- HfO$_{2}$:La (Pca2₁, La on 12.5% of cation sites, 3.12% of O sites vacant for charge balance), dopants filling adjacent (010) cation planes in turn, unclamped Hf$_{28}$La$_{4}$O$_{62}$ supercell, homogeneous polarization inversion via centrosymmetric Pbcm, O shifting across the cation planes: DFT (LDA) (remark: not checked against measurements; includes an atom's hop to another site) polarization reversal barrier 135.0 meV per formula unit, E$_{reversed}$ − E$_{initial}$ (dopants fixed in place) 17.3 meV per formula unit, spontaneous polarisation along c, taken as half the switched charge 64.7 μC cm⁻²